Computed values

DFT-PBE predicts that SnSe2O6 (P21/c) has an average distance from the Sn site to its 6 nearest neighbors of 2.089 angstrom.
PBE+D3(BJ) predicts that NbSn3S4Se4 (Pm) has an average distance from the Sn site to its 6 nearest neighbors of 2.813 angstrom.
PBE+D3(BJ) gives HfSnCl8 (P2) an average distance from the Sn site to its 6 nearest neighbors of 2.496 angstrom.
PBE+D3(BJ) gives SnPtSe4 (P2/m) an average distance from the Sn site to its 6 nearest neighbors of 2.719 angstrom.
PBE+D3(BJ) predicts that SnSSe (P2/m) has an average distance from the Sn site to its 6 nearest neighbors of 2.657 angstrom.
DFT-PBE predicts that Sn3SiO8 (C2/m) has an average distance from the Sn site to its 6 nearest neighbors of 2.083 angstrom.
PBE+D3(BJ) gives NbSn2Se6 (C2/m) an average distance from the Sn site to its 6 nearest neighbors of 2.741 angstrom.